Formula  Space group  Theory  Near-Fermi-level density of states (DOS, window half-width ≈ 0.4 eV) [states/eV per atom]
Nb5 Ru7 Ti1 W1  Amm2, no. 38  LDA  0.944
Nb2CN  Imma  r2SCAN  0.345